First-principles data

PET-MAD-S 1.6 (machine-learned potential) predicts that Mg8Pt4Pd2LiZn [P2/m] has a lowest zone-center optical phonon frequency (negative if imaginary) of 45.56 cm⁻¹. rev-vdW-DF2 gives Sn₂TeSe₆ [P3̄1m] a cell volume per atom of 27 Å³/atom. r2SCAN predicts that Sr₂Cu₃O₅ [Cmmm] has a formation energy from the elements of -1.7 eV per atom. r2SCAN+D3(BJ) gives Zr2I4BrCl [Pm] (at 3 GPa) a cell volume per atom of 31 Å³/atom.